## Pt₃B₂ [R3̄c, rhombohedral], N_{B} center, 1 in 16
r2SCAN results
energy of substitution: 4.13 eV